We ran scalar-relativistic r2SCAN on an isolated pair of neutral Ba and Tl atoms (lowest electronic state found) and found that its ΔE from the lowest to the next-lowest electronic configuration found at R = 2.4 Å is 0.32 eV, its ΔE from the lowest to the next-lowest electronic configuration found at R = 2.6 Å is 0.65 eV and its ΔE from the lowest to the next-lowest electronic configuration found at R = 2.8 Å is 0.77 eV.
When an isolated neutral P–Mn atom pair (minimum-energy electronic state among those found) is calculated with scalar-relativistic r2SCAN, the ΔE from the lowest to the next-lowest electronic configuration found at R = 0.5 Å is 0.88 eV, the ΔE from the lowest to the next-lowest electronic configuration found at R = 0.8 Å is 0.35 eV, the ΔE from the lowest to the next-lowest electronic configuration found at R = 0.9 Å is 0.28 eV, the ΔE from the lowest to the next-lowest electronic configuration found at R = 1 Å is 0.08 eV, the ΔE from the lowest to the next-lowest electronic configuration found at R = 1.1 Å is 0.05 eV and the ΔE from the lowest to the next-lowest electronic configuration found at R = 1.2 Å is 0.09 eV.
We ran scalar-relativistic r2SCAN on an isolated pair of neutral B and Si atoms (lowest electronic state found) and found that its ΔE from the lowest to the next-lowest electronic configuration found at R = 0.25 Å is 0.16 eV, its ΔE from the lowest to the next-lowest electronic configuration found at R = 0.3 Å is 0.16 eV, its ΔE from the lowest to the next-lowest electronic configuration found at R = 0.35 Å is 0.51 eV, its ΔE from the lowest to the next-lowest electronic configuration found at R = 1.1 Å is 0.70 eV, its ΔE from the lowest to the next-lowest electronic configuration found at R = 1.2 Å is 0.06 eV and its ΔE from the lowest to the next-lowest electronic configuration found at R = 1.3 Å is 0.76 eV.
We ran scalar-relativistic r2SCAN on an isolated neutral Se–Pt atom pair (minimum-energy electronic state among those found) and found that its ΔE from the lowest to the next-lowest electronic configuration found at R = 1.5 Å is 0.97 eV and its ΔE from the lowest to the next-lowest electronic configuration found at R = 1.6 Å is 0.99 eV.
When an isolated neutral Cr–Br atom pair (minimum-energy electronic state among those found) is calculated with scalar-relativistic r2SCAN, the ΔE from the lowest to the next-lowest electronic configuration found at R = 0.8 Å is 0.68 eV, the ΔE from the lowest to the next-lowest electronic configuration found at R = 1 Å is 0.08 eV, the ΔE from the lowest to the next-lowest electronic configuration found at R = 1.1 Å is 0.15 eV, the ΔE from the lowest to the next-lowest electronic configuration found at R = 1.2 Å is 0.08 eV, the ΔE from the lowest to the next-lowest electronic configuration found at R = 1.3 Å is 0.16 eV and the ΔE from the lowest to the next-lowest electronic configuration found at R = 1.4 Å is 0.37 eV.
When an isolated neutral Be–I atom pair (minimum-energy electronic state among those found) is calculated with scalar-relativistic r2SCAN, the ΔE from the lowest to the next-lowest electronic configuration found at R = 0.8 Å is 0.74 eV.
When an isolated neutral Mo–Hf atom pair (minimum-energy electronic state among those found) is calculated with scalar-relativistic r2SCAN, the ΔE from the lowest to the next-lowest electronic configuration found at R = 2.2 Å is 0.31 eV.
We ran scalar-relativistic r2SCAN on an isolated pair of neutral Cl and Ru atoms (lowest electronic state found) and found that its ΔE from the lowest to the next-lowest electronic configuration found at R = 1.8 Å is 0.41 eV and its ΔE from the lowest to the next-lowest electronic configuration found at R = 2 Å is 0.15 eV.
When an isolated neutral He–Zn atom pair (minimum-energy electronic state among those found) is calculated with scalar-relativistic r2SCAN, the ΔE from the lowest to the next-lowest electronic configuration found at R = 0.6 Å is 0.15 eV, the ΔE from the lowest to the next-lowest electronic configuration found at R = 0.7 Å is 0.47 eV and the ΔE from the lowest to the next-lowest electronic configuration found at R = 0.8 Å is 0.79 eV.
We ran scalar-relativistic r2SCAN on an isolated pair of neutral K and Hf atoms (lowest electronic state found) and found that its ΔE from the lowest to the next-lowest electronic configuration found at R = 1.5 Å is 0.35 eV, its ΔE from the lowest to the next-lowest electronic configuration found at R = 1.6 Å is 0.42 eV, its ΔE from the lowest to the next-lowest electronic configuration found at R = 1.8 Å is 0.46 eV, its ΔE from the lowest to the next-lowest electronic configuration found at R = 2 Å is 0.45 eV, its ΔE from the lowest to the next-lowest electronic configuration found at R = 2.2 Å is 0.36 eV and its ΔE from the lowest to the next-lowest electronic configuration found at R = 2.4 Å is 0.30 eV.
We ran scalar-relativistic r2SCAN on an isolated neutral Kr–Pt atom pair (minimum-energy electronic state among those found) and found that its ΔE from the lowest to the next-lowest electronic configuration found at R = 2.6 Å is 0.01 eV.
When an isolated neutral Rb–Zr atom pair (minimum-energy electronic state among those found) is calculated with scalar-relativistic r2SCAN, the ΔE from the lowest to the next-lowest electronic configuration found at R = 1.2 Å is 0.41 eV, the ΔE from the lowest to the next-lowest electronic configuration found at R = 1.3 Å is 0.18 eV, the ΔE from the lowest to the next-lowest electronic configuration found at R = 1.4 Å is 0.31 eV, the ΔE from the lowest to the next-lowest electronic configuration found at R = 1.6 Å is 0.27 eV, the ΔE from the lowest to the next-lowest electronic configuration found at R = 1.8 Å is 0.35 eV and the ΔE from the lowest to the next-lowest electronic configuration found at R = 2 Å is 0.31 eV.